- 4H-SiC [P63mc], Al on Si's site next to interstitial F, 4H polytype, charge 0, on the Si site with 4 C at 1.88 to 1.89 Å, atom: Al with 1 F at 1.72 Å, 3 C at 1.92 to 1.95 Å and 3 Si at 2.62 to 2.64 Å, part of the defect: HSE06 ΔSCF on r2SCAN geometries (remark: such values missed their lab check, which had only other elements) core-level Al 2p binding-energy shift (relative to Al on Si's site at charge -1) 1.24 eV
- Ga-Zn-O in the amorphous phase (Ga:Zn at. ratio 2:1), O atom (bonded to 2 Ga and 1 Zn; 3.10 Å from the defect) (the higher in coupling of 2 such) at interstitial H (charge +1; as a hydroxyl; nearest metals Zn at 2.4 Å, Ga at 2.4 Å, Ga at 2.6 Å, Zn at 2.6 Å and Ga at 2.8 Å): LAK on r2SCAN geometries (remark: such values missed their lab check; a learned potential made the glass; includes a lasting rearrangement of the glass) quadrupole coupling C_Q of ¹⁷O 4.99 MHz
- CH2NCH2(a) → CH2NCH(a) + H(a) on the Al-terminated (10-11) face of Ni2Al3: RPBE//rev-vdW-DF2 activation barrier from the adsorbed reactant 0.83 eV
- diamond-cubic Ge [Fd-3m], W on Ge's site, net spin 2 μB at charge 0 and 1 μB at charge -1: HISS (remark: the spin is unsure; such values missed their lab check) emission width at 0 K (hole capture at charge -1) 0.08 eV
- 2H-stacked MoS2 (P63/mmc) in which chlorine substitutes for 1% of the sulfur atoms (impurity density 3.7×10²⁰ cm⁻³), bulk layered crystal, periodic neutral dopants, undoped r2SCAN+rVV10 lattice, site symmetry m, no SOC: r2SCAN on r2SCAN+rVV10 geometries (remark: not checked against measurements; another form is close in energy, and other methods may prefer it) energy of the conduction valley at K relative to the band edge (undoped host) 0.064 eV, change on doping in the energy of the conduction valley at K relative to the band edge 0.001 eV
- m-HfO2(010) between Mo(110) electrodes, O atom (bonded to 4 Hf at 2.09 to 2.21 Å; 2.6 Å from the defect's centre; 4.0 Å into the monoclinic HfO2(010) from the electrode's outer plane) at interstitial O (1.5 Å outside the electrode's outer plane) in a stack: PBEsol ΔSCF on r2SCAN geometries (remark: atoms' shifts narrowly missed their lab check; one small model of the interface; the oxide's binding energies are probably too high) core-level O 1s binding energy (from the Fermi level, calibrated to one measured line) 531.71 eV
- single Zn adatom on uncoated GaAs(110): rev-vdW-DF2 (remark: the same calculation in r2SCAN+rVV10 missed its lab check on barriers) hopping diffusion barrier in the easiest direction 0.474 eV, hopping diffusion barrier in the second easiest direction 0.551 eV
- interstitial F at the coincidence interface of Pnma NiSi(010) with Ta-terminated WC-type TaN(0001), one solute atom per 1.42 nm², with TaN strained 3.5% and -3% to fit a 5:19 surface-cell match at 7.4° rotation: r2SCAN meta-GGA (remark: not checked against measurements; an idealized interface, with no sites tried inside the TaN; the host has moments that may be an artifact; the conductor would break within itself first) free-surface segregation energy from an interstitial site in bulk NiSi (negative if bound) (solute on the NiSi fracture surface) -4.91 eV